{"compound": "Sc6Co2Ni", "space_group": "Immm", "method": "DFT (r2SCAN)", "Bader volume averaged over Sc sites [Å^3]": 14.5, "Bader volume averaged over Co sites [Å^3]": 24.4, "Bader volume averaged over Ni sites [Å^3]": 31.4}
{"compound": "YBiTe", "space_group": "I4/mmm", "method": "r2SCAN+rVV10", "Bader volume averaged over Y sites [Å^3]": 17.0, "Bader volume averaged over Bi sites [Å^3]": 32.8, "Bader volume averaged over Te sites [Å^3]": 39.2}
{"compound": "tetragonal Ca₂Cl₂CuO₂", "space_group": "I4/mmm", "method": "r2SCAN+U", "Bader volume averaged over Ca sites [Å^3]": 12.4, "Bader volume averaged over Cu sites [Å^3]": 9.0, "Bader volume averaged over O sites [Å^3]": 12.2, "Bader volume averaged over Cl sites [Å^3]": 27.3}
{"compound": "monoclinic Ba₅I₅Tl", "space_group": "C2/m", "method": "r2SCAN+rVV10", "Bader volume averaged over Tl sites [Å^3]": 65.2, "Bader volume averaged over Ba sites [Å^3]": 31.9, "Bader volume averaged over I sites [Å^3]": 57.5}
{"compound": "HfTi2V", "space_group": "P4/mmm", "method": "DFT (r2SCAN)", "Bader volume averaged over Hf sites [Å^3]": 23.2, "Bader volume averaged over Ti sites [Å^3]": 14.6, "Bader volume averaged over V sites [Å^3]": 19.6}
{"compound": "monoclinic Au₄Pd₃Zr₂", "space_group": "C2/m", "method": "DFT (r2SCAN)", "Bader volume averaged over Zr sites [Å^3]": 12.7, "Bader volume averaged over Pd sites [Å^3]": 17.1, "Bader volume averaged over Au sites [Å^3]": 19.4}
{"compound": "LaMnInSe3", "space_group": "Pnma", "method": "r2SCAN+rVV10", "Bader volume averaged over La sites [Å^3]": 22.1, "Bader volume averaged over Mn sites [Å^3]": 13.8, "Bader volume averaged over In sites [Å^3]": 27.7, "Bader volume averaged over Se sites [Å^3]": 32.5}
{"compound": "tetragonal K₂O₇P₂Zn", "space_group": "P4₂/mnm", "method": "DFT (r2SCAN)", "Bader volume averaged over K sites [Å^3]": 18.9, "Bader volume averaged over Zn sites [Å^3]": 10.8, "Bader volume averaged over P sites [Å^3]": 3.0, "Bader volume averaged over O sites [Å^3]": 16.7}
{"compound": "tetragonal Ba₂F₁₁Ni₂Rb", "space_group": "I4/mmm", "method": "r2SCAN+U", "Bader volume averaged over Rb sites [Å^3]": 28.0, "Bader volume averaged over Ba sites [Å^3]": 22.1, "Bader volume averaged over Ni sites [Å^3]": 7.0, "Bader volume averaged over F sites [Å^3]": 14.4}
{"compound": "cubic Fe₂NbSc", "space_group": "Fm3̄m", "method": "DFT (r2SCAN)", "Bader volume averaged over Sc sites [Å^3]": 10.0, "Bader volume averaged over Nb sites [Å^3]": 16.4, "Bader volume averaged over Fe sites [Å^3]": 16.6}
{"compound": "orthorhombic Ag₄SnZn₅", "space_group": "Immm", "method": "DFT (r2SCAN)", "Bader volume averaged over Ag sites [Å^3]": 19.1, "Bader volume averaged over Zn sites [Å^3]": 14.3, "Bader volume averaged over Sn sites [Å^3]": 24.2}
{"compound": "tetragonal FeHf₂Nb", "space_group": "P4/mmm", "method": "DFT (r2SCAN)", "Bader volume averaged over Hf sites [Å^3]": 15.7, "Bader volume averaged over Nb sites [Å^3]": 22.3, "Bader volume averaged over Fe sites [Å^3]": 17.8}
{"compound": "orthorhombic Co₆FeTi₅", "space_group": "Immm", "method": "DFT (r2SCAN)", "Bader volume averaged over Ti sites [Å^3]": 9.7, "Bader volume averaged over Fe sites [Å^3]": 12.5, "Bader volume averaged over Co sites [Å^3]": 15.8}
{"compound": "orthorhombic Fe₂IrNi", "space_group": "Pmmm", "method": "DFT (r2SCAN)", "Bader volume averaged over Fe sites [Å^3]": 10.2, "Bader volume averaged over Ni sites [Å^3]": 12.2, "Bader volume averaged over Ir sites [Å^3]": 17.5}
{"compound": "Hf2Nb3Ge4", "space_group": "Pnma", "method": "DFT (r2SCAN)", "Bader volume averaged over Hf sites [Å^3]": 15.1, "Bader volume averaged over Nb sites [Å^3]": 15.3, "Bader volume averaged over Ge sites [Å^3]": 19.9}
{"compound": "orthorhombic AgBa₂Sb₃", "space_group": "Fmmm", "method": "r2SCAN+rVV10", "Bader volume averaged over Ba sites [Å^3]": 29.5, "Bader volume averaged over Ag sites [Å^3]": 27.8, "Bader volume averaged over Sb sites [Å^3]": 39.2}